{"formula": "rhombohedral Ba3Lu4O9", "sg": "R32, rhombohedral", "xc": "r2SCAN", "calculated Kane energy at the minimum direct band gap [eV]": 1.03}